Calculated properties

crystal & system & method & remark & C_Q (e²qQ/h) of ¹⁷O [MHz] \\
\hline
amorphous InGaZnO₄ with a low mass density of 5.53 g cm⁻³ & O atom (bonded to 1 In and 3 Zn; 3.23 Å from the defect) at interstitial H (charge -1; as H on metal; nearest metals Zn at 1.7 Å, Zn at 1.7 Å, Ga at 3.3 Å, Zn at 3.5 Å and In at 3.7 Å) & HSE06 on r²SCAN geometries & such values missed their lab check; a learned potential made the glass; usually not the lowest form at this charge & 2.42 \\